Calculated properties

A Co-for-Ni substitution in rhodium nickel silicide (RhNiSi₂) (space group P4mm) (12.5% Co) was studied in DFT (r2SCAN), where its density of states within about 0.4 eV of the Fermi level equals 0.419 states/eV per atom. Within BLYP, an In-for-Pd substitution (next to 4 Pd, 3 Zn and 4 Zr) in Zr-Pd-Zn-Al compound Zr₂Pd₄ZnAl (space group P3̄m1) (1 in 16) is found to have a density of states within about 0.4 eV of the Fermi level of 0.603 states/eV per atom. The neutral Ni vacancy (site 1 of 4) in Ca-La-Ni compound Ca₃LaNi₈ (space group R3m) (36-atom cell) was studied in DFT-PBEsol, where its density of states within about 0.4 eV of the Fermi level equals 0.774 states/eV per atom. the V-Fe compound V₃Fe (space group Pm3̄n) was studied in DFT (LDA), where its density of states within about 0.4 eV of the Fermi level equals 0.890 states/eV per atom. A neutral V vacancy (site 1 of 3) in V10Si6C (space group P-31m) (34-atom cell) was studied in DFT-PBEsol, where its density of states within about 0.4 eV of the Fermi level equals 0.670 states/eV per atom. Within DFT-PBEsol, 1T-PtSe₂ is found to have a density of states within about 0.4 eV of the Fermi level of 0.251 states/eV per atom. the Sr-Ca-Pt-Ga compound Sr₂CaPt₄Ga₃ (space group P4̄m2) was studied in DFT-PBEsol, where its density of states within about 0.4 eV of the Fermi level equals 0.472 states/eV per atom. In substituting for Ga in La2Cu2Ga (space group P4/mbm) (1 in 6) was studied in hybrid DFT (HSE06), where its density of states within about 0.4 eV of the Fermi level equals 0.592 states/eV per atom. Within WC, the neutral Au vacancy in Nb-Au-Al compound NbAuAl (space group P6₃/mmc) (36-atom cell) is found to have a density of states within about 0.4 eV of the Fermi level of 0.774 states/eV per atom. the Zr-Ag-Al compound Zr₂AgAl₂ (space group P4/mbm) was studied in r2SCAN+rVV10, where its density of states within about 0.4 eV of the Fermi level equals 0.455 states/eV per atom. Within DFT (r2SCAN), Pb substituting for In in BaMgAg2In2 (space group P-3m1) (12.5% Pb) is found to have a density of states within about 0.4 eV of the Fermi level of 0.468 states/eV per atom. Within hybrid DFT (HSE06), a Ge-for-Pt substitution in L12 CrPt₃ (space group Pm3̄m) (8.33% Ge) (remark: doubtful: the cells may be in different spin or electronic states, so their differences needn't come from the stated change) is found to have a density of states within about 0.4 eV of the Fermi level of 0.590 states/eV per atom, a spin polarisation near the Fermi level of 56.00 %, a net spin moment of the cell of 13.02 μB and a largest spin moment on one atom of 3.511 μB. the Ni-In-Sn-Bi compound Ni₄In₂SnBi₅ (space group P4̄2m) was studied in DFT (r2SCAN), where its density of states within about 0.4 eV of the Fermi level equals 0.521 states/eV per atom and its energy of mixing from Ni2InSn3 and Ni2InBi3 in the P42/mcm structure equals 22.45 meV/atom. Within DFT-PBEsol, a Zr-for-Hf substitution in Hf-W-Cr compound Hf₂WCr₃ (space group R3̄m) (6.25% Zr) is found to have a density of states within about 0.4 eV of the Fermi level of 0.681 states/eV per atom. barium lanthanum ruthenium sulfide (Ba₂LaRuS₆) (space group Fm3̄m) was studied in DFT-PBEsol (remark: not the ground state), where its density of states within about 0.4 eV of the Fermi level equals 0.747 states/eV per atom, its spin polarisation near the Fermi level equals -14.98 % and its largest spin moment on one atom equals 1.183 μB. Within DFT-PBEsol, the neutral Au vacancy (8-fold site) in Mg-Au-Cu compound Mg₄Au₃Cu (space group R3̄m) (32-atom cell) is found to have a density of states within about 0.4 eV of the Fermi level of 0.289 states/eV per atom.